Computed values

- CdHg4SeTe4 (Imm2), (010) surface, 4.6 Å film: DFT-PBEsol theoretical direct band gap 1.006 eV
- B2PAs(110) surface (#122), 8.2 Å thick film: GLLB-SC theoretical direct band gap 1.425 eV